| compound | space group | method | result |
|---|---|---|---|
| Li4Rh2B | I4/mmm | r²SCAN | formation enthalpy -0.2 eV atom⁻¹ |
| InTiO3 | C2/m | r2SCAN+U | ρ 5.27 g/cc; decomposition energy (negative if stable) 5 meV per atom |